Simulation summary

Compound & Symmetry & Case & Theory & Remark & Result & lab value \\
\hline
ZrC(110) covered by Sb(0001) & - & - & r²SCAN+rVV10 & - & work of separation 1.61 J/m²; work of adhesion (at most twice the metal's surface energy) 0.60 J/m²; contact angle 0 degrees & - \\
CsPt(SO4)2 & P-1 & - & DFT-r2SCAN & - & rms displacement along one axis at 298 K (Cs) 0.146 Å; rms displacement along one axis at 298 K (Pt) 0.109 Å; rms displacement along one axis at 298 K (S) 0.119 Å; rms displacement along one axis at 298 K (O) 0.143 Å & - \\
Y$_{2}$Cu$_{3}$Au & Imm2 & 197Au Mössbauer spectrum & DFT-r2SCAN & - & quadrupole splitting (Au) -3.52 mm/s; field gradient Vzz (Au) -30.1 ×10²¹ V/m²; field gradient's asymmetry (Au) 0.81 & - \\
MgBeS2 & I-42d & - & DFT-r2SCAN & - & hole polaron mass 1.5 m_e & - \\
CaAu$_{2}$Ga$_{5}$ & Immm & - & DFT-r2SCAN & - & quadrupole coupling size (Au) 133 MHz; highest NQR line (Au) 71.0 MHz & - \\
VPtGa & Cmmm & - & DFT-r2SCAN & - & field gradient Vzz (Pt) 18.5 ×10²¹ V/m²; field gradient's asymmetry (Pt) 0.72 & - \\
SrVSi$_{2}$O$_{6}$ & C2/c & - & r²SCAN + SOC & - & orbital moments (spins along [−0.31 0 1], V) -0.026 μB; orbital moments (spins along [0.73 0 1], V) -0.025 μB & - \\
K$_{2}$Hg$_{2}$NiBr$_{8}$ & C2/m & - & r²SCAN+U+rVV10 & - & mean Bader charge (K) 0.86 e; mean Bader charge (Hg) 0.72 e; mean Bader charge (Ni) 1.01 e; mean Bader charge (Br) -0.52 e & - \\
stannite Cu$_{2}$ZnSnSe$_{4}$ & - & on the HSE06 structure & G₀W₀@HSE06 & - & calculated least direct gap 0.98 eV & Cu2ZnSnSe4 (kesterite, I-4): band gap 1.0 eV (approximate value) \\
Y6MnAl2 & P-62m & - & r²SCAN + SOC & - & magnetic anisotropy constant 0.011 MJ/m³; magnetic anisotropy energy 0.017 meV per magnetic atom & - \\
Ba$_{2}$GaIrO$_{6}$ & Fm$\bar{3}$m & - & DFT-r2SCAN & - & states at Fermi level with spin-orbit coupling 0.23 per eV per atom & - \\
La$_{3}$Fe$_{7}$B$_{2}$ & R$\bar{3}$m & - & r²SCAN + SOC & - & magnetic anisotropy constant -0.92 MJ/m³; magnetic anisotropy energy -0.15 meV per magnetic atom & - \\
RuIr2Zn & P4/mmm & - & DFT-r2SCAN & - & quadrupole coupling size (Ir) 256 MHz; highest NQR line (Ir) 128 MHz & - \\
SrMg$_{3}$TiN$_{4}$ & I4$_{1}$/a & vanadium substitutional on magnesium, site 16f at 0.02 0.41 0.06, in the growth that favours it most & r²SCAN with HSE06 band edges & - & formation energy with Fermi level in mid gap 0.27 eV & - \\
orthorhombic GeSe & - & germanium vacancy ($\mathrm{V_{Ge}}$), in the growth that favours it most & r²SCAN+rVV10 with HSE06 band edges & - & formation energy with Fermi level in mid gap 0.45 eV & - \\
Cs$_{2}$HgBr$_{4}$ & Pnma & - & r²SCAN+rVV10 & - & field gradient Vzz (Hg) 6.47 ×10²¹ V/m²; field gradient's asymmetry (Hg) 0.85; quadrupole coupling size (Hg) 60.6 MHz; highest NQR line (Hg) 33.7 MHz & - \\
Ni2Rh4IrPt & P4/mmm & - & r²SCAN + SOC & - & orbital moments (spins along c, Rh) 0.043 μB; orbital moments (spins along c, Ir) 0.022 μB; orbital moments (spins along c, Pt) 0.053 μB; orbital moments (spins along [110], Rh) 0.049 μB; orbital moments (spins along [110], Ir) -0.008 μB; orbital moments (spins along [110], Pt) 0.015 μB & - \\
BaTmFe$_{4}$O$_{7}$ & P2$_{1}$ & - & DFT-r2SCAN & - & mean field temperature without 4f moments 366 K & - \\
P-3m1 SrMg2Bi2(10-11) on R-3m B(10-11) & - & - & r²SCAN+rVV10 & - & work of separation 1.57 J/m²; interface dipole -2.24 eV & - \\
ZnTi(BO$_{3}$)$_{2}$ & P2$_{1}$/c & antisite titanium on the zinc sublattice ($\mathrm{Ti_{Zn}}$), in the growth that favours it most & r²SCAN with HSE06 band edges & further charges may be stable & formation energy with Fermi level at valence band top (charge 0) 0.18 eV & - \\
NbMnGaC & P$\bar{3}$m1 & - & r²SCAN + SOC & - & magnetic anisotropy constant 0.41 MJ/m³; magnetic anisotropy energy 0.13 meV per magnetic atom; magnetic anisotropy field 1.8 T; magnetic hardness parameter 1.28; bound on the energy product 62 kJ/m³ & - \\
Na$_{3}$V(BO$_{3}$)(PO$_{4}$) & P2$_{1}$/m & - & r²SCAN + SOC & - & magnetic anisotropy constant 0.012 MJ/m³; magnetic anisotropy energy 0.011 meV per magnetic atom & - \\
Rb$_{3}$Fe$_{2}$Cl$_{9}$ & P$\bar{3}$m1 & - & r²SCAN + SOC & - & orbital moments (spins along c, Fe) 0.031 μB; orbital moments (spins along a, Fe) 0.030 μB & - \\
tetragonal La2CoNiC (lanthanum cobalt nickel carbide) & P4/mmm & - & r²SCAN + SOC & - & magnetic anisotropy constant 0.095 MJ/m³; magnetic anisotropy energy 0.059 meV per magnetic atom & - \\
Mg3HgCl8 & R-3m & - & r²SCAN+rVV10 & - & quadrupole coupling size (Hg) 50.6 MHz; highest NQR line (Hg) 25.3 MHz & - \\
Yb$_{3}$Ge$_{5}$ on AlAs(001) & - & - & r²SCAN with HSE06 band edges & this method failed a lab check: a barrier's change between two contacts on one III–V crystal; this method failed a lab check: a barrier's change between two nitrides or other such compounds on Si or Ge & electron barrier 0.48 eV & - \\
Li(O$_{2}$)$_{4}$ & R$\bar{3}$m & - & r²SCAN+rVV10 & - & field gradient Vzz (Li) -0.10 ×10²¹ V/m²; quadrupole coupling size (Li) 0.097 MHz; highest NQR line (Li) 0.048 MHz & - \\
alpha-TiNBr & - & hydrogen in an interstitial position ($\mathrm{H_{i}}$), in the growth that favours it most & r²SCAN+rVV10 with HSE06 band edges & - & formation energy with Fermi level in mid gap 0.18 eV & - \\
Cu4AuZn & P6/mmm & 197Au Mössbauer spectrum & DFT-r2SCAN & - & quadrupole splitting (Au) -0.85 mm/s; field gradient Vzz (Au) -7.97 ×10²¹ V/m²; field gradient's asymmetry (Au) 0.00 & - \\
FePd$_{14}$Zn & Amm2 & - & r²SCAN + SOC & - & magnetic anisotropy constant 0.016 MJ/m³; magnetic anisotropy energy 0.023 meV per magnetic atom & - \\
film of PbSe(110) (Fm$\bar{3}$m) on GdAlO$_{3}$(001) (Pnma) & - & - & r²SCAN+rVV10 with HSE06 band edges & 4f levels left out; this method missed its lab check & conduction offset (film less substrate) -3.77 eV & - \\
Mg$_{6}$AuIn & P4/mmm & - & DFT-r2SCAN & - & field gradient Vzz (Au) 2.32 ×10²¹ V/m²; field gradient's asymmetry (Au) 0.00; quadrupole coupling size (Au) 30.6 MHz; highest NQR line (Au) 15.3 MHz & - \\